| Crystal | Symmetry | Case | Functional | Result |
|---|---|---|---|---|
| KNbTe2 | P63/mmc | elements: metals | r2SCAN+rVV10 | E_form of the lowest-energy stoichiometric antisite pair 4.54 eV |
| Ba3GeO4 | R3m | - | r2SCAN meta-GGA | K0 65 GPa |
| Hf9N8Te8 | R-3m | (0001)-oriented surface | r2SCAN meta-GGA | surface energy 0.5 J/m² |
| CsSc2W6Si6N18 | Amm2 | - | r2SCAN meta-GGA | atomic volume 13 Å3/atom |
| Ca18Ac9P8NBr36 | P3m1 | - | r2SCAN+U ΔSCF, scaled to measurement | estimated energy of the first Ce³⁺ 4f–5d absorption band 2.28 eV |
| Ti2TaRe5N12 | Amm2 | - | r2SCAN meta-GGA | total magnetic moment per atom 0.0 μ_B/atom |
| TaRu4Al3 | P4/mmm | - | r2SCAN meta-GGA | elastic shear modulus 126 GPa; E 320 GPa |
| MgGa3As3Te | R3m | - | HSE06 hybrid DFT | calculated VBM–CBM gap 1.1 eV |